First-principles data

We ran DFT-HSE06 on an O vacancy with 2 neighboring O replaced by 2 N, near the a-Al2O3/a-InGaZnO4 interface (in the amorphous Al2O3, 0.4 Å away from interface 2) (remark: one site in one model; includes a wider rearrangement of the stack; a lower state of another sort isn't counted; an unsure charge correction; a lower structure may be missing; involves a charge at which two N have bonded as N2 or its anion; not checked against measurements) and found that its defect passivation energy versus isolated N2 and O2 molecules, negative if exothermic, E_F at mid-gap of amorphous InGaZnO4 is 4.00 eV.